Computed values

Bi on the Hf site in zircon-type HfSiO4 (defect charge of +1) was studied in DFT (r2SCAN) (remark: such values missed their lab check, which had only other elements), where its initial-state shift in Hf 4f core-electron binding energy (ΔCEBE) from its perfect-crystal value, for a single atom 3.7 Å from the defect center equals 0.27 eV.